DFT results

Q: What does r²SCAN+rVV10 give for a surface Ru atom (bonded to O and 9 Ru, and to Cl of the adsorbate; 1.1 Å below the adsorbate-free surface's top heavy atom; one of 2 alike) beside reacted MoOCl4 (split into Cl3MoO (on O and Ru) and Cl (on Ru)) on Ru(0001) with a quarter monolayer of atomic oxygen adsorbed at hcp hollows in a (2×2) arrangement (coverage 0.99 per nm²) (remark: other products may be lower)?
A: The Ru-O bond distance is 2.02 Å, the Ru-Ru bond length (min) is 2.57 Å, the length of the longest ruthenium–ruthenium bond is 2.86 Å and the d(Ru–Cl_ads) is 2.51 Å.